Q: What does r2SCAN give for 3C-SiC:P (F-43m, 0.926% of C sites, [P] = 4.5×10²⁰ cm⁻³) (periodically doped with neutral impurities, r2SCAN cell parameters from before doping, excluding SOC) (remark: not checked against measurements)?
A: The Fermi energy above the conduction band edge for jellium doping of the pure host to the same electron density is 0.305 eV.

Task: estimate the LAK on r²SCAN geometries result for InP (F-43m) with Se on 3.12% of the P sites (6.1×10²⁰ cm⁻³) (periodic array of neutral dopants, at the undoped r2SCAN+rVV10 lattice, no spin-orbit coupling) (remark: not checked against measurements; the sampled k-points may miss some valleys).
Answer: εF − εc 0.840 eV

Task: estimate the LAK on r²SCAN geometries result for 3C-SiC:P (F-43m, 1.56% of Si sites, [P] = 7.6×10²⁰ cm⁻³) (periodically doped with neutral impurities, r2SCAN cell parameters from before doping, excluding SOC) (remark: not checked against measurements).
Answer: rigid-band Fermi level above the CBM of the pristine host at the same electron density 0.410 eV and density of states at the Fermi energy for a rigid-band model of the pristine host with equal electron density 3e+21 per eV per cm³

Task: estimate the TASK on r²SCAN geometries result for hexagonal ZnO (P63mc) in which Ti substitutes for 2.08% of the Zn (dopant concentration 8.8×10²⁰ cm⁻³) (periodically doped with neutral impurities, r2SCAN cell parameters from before doping, excluding SOC) (remark: not checked against measurements).
Answer: Fermi energy above the conduction band edge for jellium doping of the pure host to the same electron density 1.419 eV

Q: What does LAK on r²SCAN geometries give for ZnO:Ga (P63mc, [Ga] = 1.2×10²¹ cm⁻³, 2.78% of Zn sites) (periodically doped with neutral impurities, r2SCAN cell parameters from before doping, excluding SOC) (remark: not checked against measurements)?
A: The Fermi energy above the conduction band edge for jellium doping of the pure host to the same electron density is 1.185 eV.

Q: What does LAK on r²SCAN geometries give for Si3Ge (P-4m2) with P on 3.12% of the Ge sites (3.8×10²⁰ cm⁻³) (ordered alloy, periodic array of neutral dopants, at the undoped r2SCAN lattice, no spin-orbit coupling) (remark: not checked against measurements; the sampled k-points may miss some valleys)?
A: The Fermi energy above the conduction band edge for jellium doping of the pure host to the same electron density is 0.266 eV.

Q: What does r2SCAN give for As-site-doped InAs (F-43m) with 2.8×10²⁰ Te atoms per cm³ (1.56% of that sublattice) (periodic dopant array, charge state q = 0, cell fixed to the undoped r2SCAN+rVV10 lattice, no SOC) (remark: not checked against measurements)?
A: The rigid-band Fermi level above the CBM of the pristine host at the same electron density is 1.201 eV and the density of states at the Fermi energy for a rigid-band model of the pristine host with equal electron density is 1.8e+21 per eV per cm³.

Task: estimate the r2SCAN result for β-phase Ga2O3 (C2/m) doped on O sites to Cl/(Cl + O) = 1.11 at.% (6.3×10²⁰ Cl atoms/cm³) (periodic array of neutral dopants, site beside 3 Ga (1 of them tetrahedral), at the undoped r2SCAN lattice, no spin-orbit coupling) (remark: not checked against measurements).
Answer: εF − εc 0.837 eV

Q: What does HSE06 on r²SCAN geometries give for ZnO:I (P63mc, [I] = 2.6×10²¹ cm⁻³, 6.25% of O sites) (periodically doped with neutral impurities, r2SCAN cell parameters from before doping, excluding SOC) (remark: not checked against measurements; the Fermi level is uncertain)?
A: The εF − εc is 1.683 eV.

Q: What does HSE06 on r²SCAN geometries give for the P-4m2 phase of Si3Ge with arsenic substituted for 6.25% of its germanium atoms (7.5×10²⁰ dopants per cm³) (ordered alloy supercell, periodic charge-neutral doping, pristine r2SCAN lattice constants, SOC not included) (remark: not checked against measurements; the sampled k-points may miss some valleys)?
A: The εF − εc is 0.459 eV.

Task: estimate the HSE06 on r²SCAN geometries result for R3m-phase InGaZnO4 doped on the Ga site at Zr/(Zr + Ga) = 25 at.% (3.1×10²¹ Zr atoms/cm³) (host crystal with unmixed Ga and Zn layers at its undoped r2SCAN lattice constants, regularly spaced neutral dopants, without spin-orbit effects) (remark: not checked against measurements).
Answer: rigid-band Fermi level above the CBM of the pristine host at the same electron density 2.006 eV and density of states at the Fermi energy for a rigid-band model of the pristine host with equal electron density 3.2e+21 per eV per cm³

Q: What does TASK on r²SCAN geometries give for Ge (Fd-3m) with Sb on 1.85% of the Ge sites (8.1×10²⁰ cm⁻³) (periodic array of neutral dopants, at the undoped r2SCAN lattice, no spin-orbit coupling, conduction band edge taken at L) (remark: not checked against measurements; the sampled k-points may miss some valleys)?
A: The Fermi energy above the conduction band edge for jellium doping of the pure host to the same electron density is 0.451 eV.

Task: estimate the TASK on r²SCAN geometries result for F-doped SnO2 (P42/mnm, 2.08% of O sites substituted, 1.1×10²¹ cm⁻³) (periodically doped with neutral impurities, r2SCAN cell parameters from before doping, excluding SOC) (remark: not checked against measurements).
Answer: εF − εc 1.190 eV

Task: estimate the r2SCAN result for c-Ge (Fd-3m) at a substitutional P doping level of 3.4×10²⁰ cm⁻³ (atomic fraction 0.781%) (periodic arrangement of neutral dopant atoms, undoped bulk r2SCAN cell dimensions, without spin-orbit coupling, E_CBM evaluated at L) (remark: not checked against measurements).
Answer: rigid-band Fermi level above the CBM of the pristine host at the same electron density 0.291 eV and density of states at the Fermi energy for a rigid-band model of the pristine host with equal electron density 1.9e+21 per eV per cm³

Task: estimate the r2SCAN result for crystalline InAs (F-43m) containing 6.25 Ge_In impurities per hundred In sites (1.1×10²¹ cm⁻³) (periodic dopant array, charge state q = 0, cell fixed to the undoped r2SCAN+rVV10 lattice, no SOC) (remark: not checked against measurements).
Answer: rigid-band Fermi level above the CBM of the pristine host at the same electron density 1.450 eV and density of states at the Fermi energy for a rigid-band model of the pristine host with equal electron density 5.3e+21 per eV per cm³

Q: What does r2SCAN give for InGaZnO4 (space group R3m) with 4% Ti substitution on the Ga sublattice (4.9×10²⁰ cm⁻³) (host crystal with unmixed Ga and Zn layers at its undoped r2SCAN lattice constants, regularly spaced neutral dopants, without spin-orbit effects) (remark: not checked against measurements)?
A: The εF − εc is 0.771 eV.

Task: estimate the LAK on r²SCAN geometries result for the P-4m2 phase of Si3Ge with antimony substituted for 2.08% of its germanium atoms (2.5×10²⁰ dopants per cm³) (ordered alloy supercell, periodic charge-neutral doping, pristine r2SCAN lattice constants, SOC not included) (remark: not checked against measurements; the sampled k-points may miss some valleys).
Answer: Fermi energy above the conduction band edge for jellium doping of the pure host to the same electron density 0.225 eV

Q: What does TASK on r²SCAN geometries give for β-Ga2O3 (C2/m) with substitutional Zr_Ga at a concentration of 1.6×10²¹ cm⁻³ (4.17% of Ga sites) (neutral dopant in a periodic supercell, site coordinated by 6 O, undoped r2SCAN lattice parameters, Cs site symmetry, without SOC) (remark: not checked against measurements)?
A: The εF − εc is 1.239 eV.

Task: estimate the r2SCAN result for 3C-SiC:P (F-43m, [P] = 3.0×10²¹ cm⁻³, 6.25% of C sites) (periodically doped with neutral impurities, r2SCAN cell parameters from before doping, excluding SOC) (remark: not checked against measurements).
Answer: rigid-band Fermi level above the CBM of the pristine host at the same electron density 0.960 eV and density of states at the Fermi energy for a rigid-band model of the pristine host with equal electron density 5.6e+21 per eV per cm³

Task: estimate the HSE06 on r²SCAN geometries result for Ge (Fd-3m) with As on 0.781% of the Ge sites (3.4×10²⁰ cm⁻³) (periodic array of neutral dopants, at the undoped r2SCAN lattice, no spin-orbit coupling, conduction band edge taken at L) (remark: not checked against measurements; the Fermi level is uncertain; the sampled k-points may miss some valleys).
Answer: εF − εc 0.298 eV

Task: estimate the r2SCAN result for c-Ge (Fd-3m) at a substitutional Bi doping level of 6.8×10²⁰ cm⁻³ (atomic fraction 1.56%) (periodic arrangement of neutral dopant atoms, undoped bulk r2SCAN cell dimensions, without spin-orbit coupling, E_CBM evaluated at L) (remark: not checked against measurements).
Answer: rigid-band Fermi level above the CBM of the pristine host at the same electron density 0.409 eV and density of states at the Fermi energy for a rigid-band model of the pristine host with equal electron density 4.4e+21 per eV per cm³

Task: estimate the r2SCAN result for InGaZnO4 (space group R3m) with 6.25% Ge substitution on the Ga sublattice (7.7×10²⁰ cm⁻³) (host crystal with unmixed Ga and Zn layers at its undoped r2SCAN lattice constants, regularly spaced neutral dopants, without spin-orbit effects) (remark: not checked against measurements).
Answer: rigid-band Fermi level above the CBM of the pristine host at the same electron density 1.000 eV and density of states at the Fermi energy for a rigid-band model of the pristine host with equal electron density 1.5e+21 per eV per cm³

Task: estimate the LAK on r²SCAN geometries result for InGaZnO4 (R3m) with Ta on 6.25% of the Ga sites (7.7×10²⁰ cm⁻³) (crystal with Ga and Zn in separate layers, periodic array of neutral dopants, at the undoped r2SCAN lattice, no spin-orbit coupling) (remark: not checked against measurements).
Answer: εF − εc 1.351 eV

Q: What does HSE06 on r²SCAN geometries give for 3C-SiC:Bi (F-43m, 1.56% of Si sites, [Bi] = 7.6×10²⁰ cm⁻³) (periodically doped with neutral impurities, r2SCAN cell parameters from before doping, excluding SOC) (remark: not checked against measurements)?
A: The rigid-band Fermi level above the CBM of the pristine host at the same electron density is 0.431 eV and the density of states at the Fermi energy for a rigid-band model of the pristine host with equal electron density is 2.8e+21 per eV per cm³.